Simulation summary

Formula, Symmetry, Case, Functional, Remark, Result
"H_i defect in amorphous In-W oxide, cation ratio In:W = 14:1", -, -, HSE06 (relaxed in HSE06), a learned potential made the glass; probably too shallow; leaves out levels buried in the valence band, "σ(occupied KS H level) over sites, q = -1 0.17 eV"
monoclinic ZrO2, No. 14, "Ir-on-Zr substitution (IrZr), total magnetic moment 1 μB for q = 0 and 0 μB for q = -1", HISS, such values missed their lab check, "Franck–Condon energy E_FC in final charge state 0, from the ground-state geometry of initial charge state -1 0.89 eV; Huang–Rhys factor in charge state 0, starting from the geometry of charge state -1 15; energy of the effective phonon mode at charge 0, 1D configuration coordinate for the 0/-1 transition 52 meV; Franck–Condon energy E_FC in final charge state -1, from the ground-state geometry of initial charge state 0 0.89 eV; Huang–Rhys factor in charge state -1, starting from the geometry of charge state 0 16; energy of the effective phonon mode at charge -1, 1D configuration coordinate for the 0/-1 transition 50 meV"